Calculations on Ge-Ge bond cleavage in Ge(GeH₃)(OH)₂-GeH₃ (a cluster model of germanium) by HF₂⁻ in aqueous solution (3 further explicit waters, etchant at 1 mol/L, associative path) with PBE0-D3(BJ)/SMD//B3LYP-D4 (remark: this method missed its lab check) yield a Gibbs energy of the first intermediate relative to the separated reactants (adduct, 25 °C) of 39.1 kJ/mol, a Gibbs energy of the second transition state relative to the separated reactants (Ge-Ge breaks, 25 °C) of 112.3 kJ/mol, a Gibbs energy of the second intermediate relative to the separated reactants (with the bond broken and a new group on the center, 25 °C) of 105.4 kJ/mol and a Gibbs energy of the third transition state relative to the separated reactants (H transfer, 25 °C) of 108.7 kJ/mol.
Calculations on the aqueous cleavage of the Si-Si bond of SiF3-SiH2SiH3 (a cluster model of silicon) by F⁻ (3 further explicit waters, etchant at 1 mol/L, associative path) with ωB97M-V/C-PCM//B3LYP-D4 (remark: this method missed its lab check) yield a Gibbs energy of the first intermediate relative to the separated reactants (adduct, 25 °C) of -27.8 kJ/mol, a Gibbs energy of the second transition state relative to the separated reactants (Si-O forms, 25 °C) of -14.0 kJ/mol, a Gibbs energy of the second intermediate relative to the separated reactants (adduct, 25 °C) of -16.1 kJ/mol, a Gibbs energy of the third transition state relative to the separated reactants (Si-Si breaks, 25 °C) of 35.9 kJ/mol, a Gibbs energy of the third intermediate relative to the separated reactants (with the bond broken and a new group on the center, 25 °C) of 13.9 kJ/mol and a Gibbs energy of the fourth transition state relative to the separated reactants (2 H transfers, 25 °C) of 16.1 kJ/mol.
With ωB97M-V/SMD//B3LYP-D4, we obtain for HF₂⁻-mediated Hf–O bond breaking with NH₄⁺ participation in the HfO₂ model compound Hf(OH)₃-OHf(OH)₃ in water (3 further explicit waters, etchant at 1 mol/L, its parts already together, a path on which the metal first binds the new group) (remark: this method missed its lab check; includes the metal's uptake of water; the metal may hold too few waters; forms with a further bridge, which can be much lower, were left out) a Gibbs energy of the first intermediate relative to the separated reactants (with the bond whole and a new group other than water on the metal, 25 °C) of -168.2 kJ/mol, a Gibbs energy of the second transition state relative to the separated reactants (Hf-F forms, 25 °C) of -126.0 kJ/mol, a Gibbs energy of the second intermediate relative to the separated reactants (with the bond whole and a new group other than water on the metal, 25 °C) of -183.1 kJ/mol, a Gibbs energy of the third transition state relative to the separated reactants (Hf-O breaks, 25 °C) of -130.5 kJ/mol and a Gibbs energy of the product complex relative to the separated reactants (25 °C) of -163.7 kJ/mol.
Calculations on the breaking of the Si-Ge bond in a cluster model of SiGe, SiH(GeH₃)F-GeH₃, on reaction with HF in the aqueous phase (3 further explicit waters, etchant at 1 mol/L, associative path) with ωB97M-V/C-PCM//B3LYP-D4 (remark: this method missed its lab check) yield a Gibbs energy of the first intermediate relative to the separated reactants (adduct, 25 °C) of 46.5 kJ/mol.
Calculations on the aqueous-phase reaction Si(SiH₃)(SnH₃)(OH)-SiH₃ + HF₂⁻ (Si–Si cleavage, SiGeSn cluster model) (3 further explicit waters, etchant at 1 mol/L, associative path) with ωB97M-V/SMD//B3LYP-D4 (remark: this method missed its lab check) yield a Gibbs energy of the first intermediate relative to the separated reactants (adduct, 25 °C) of 20.9 kJ/mol, a Gibbs energy of the second intermediate relative to the separated reactants (with the bond broken and a new group on the center, 25 °C) of 66.6 kJ/mol and a Gibbs energy of the third transition state relative to the separated reactants (H transfer, 25 °C) of 70.1 kJ/mol.
Calculations on the breaking of the Ge-O bond in a cluster model of SiGe oxide, Ge(OH)₃-OSiH₃, on reaction with HF in the aqueous phase (1 further explicit water, etchant at 1 mol/L, associative path) with PBE0-D3(BJ)/SMD//B3LYP-D4 (remark: this method missed its lab check; a structure keeps a stray imaginary mode) yield a Gibbs energy of the first intermediate relative to the separated reactants (adduct, 25 °C) of 12.1 kJ/mol.
With r2SCAN-D4/SMD//B3LYP-D4, we obtain for the aqueous cleavage of the Si-Ge bond of SiF3-Ge(SiH3)3 (a cluster model of SiGe) by OH⁻ (3 further explicit waters, etchant at 1 mol/L, associative path) (remark: this method missed its lab check) a Gibbs energy of the first intermediate relative to the separated reactants (adduct, 25 °C) of -73.8 kJ/mol, a Gibbs energy of the second transition state relative to the separated reactants (Si-Ge breaks, 25 °C) of -51.8 kJ/mol, a Gibbs energy of the second intermediate relative to the separated reactants (with the bond broken and a new group on the center, 25 °C) of -70.7 kJ/mol, a Gibbs energy of the third transition state relative to the separated reactants (Si-O forms, 25 °C) of -59.2 kJ/mol, a Gibbs energy of the third intermediate relative to the separated reactants (with the bond broken and a new group on the center, 25 °C) of -70.8 kJ/mol and a Gibbs energy of the fourth intermediate relative to the separated reactants (with the bond broken and a new group on the center, 25 °C) of -70.2 kJ/mol.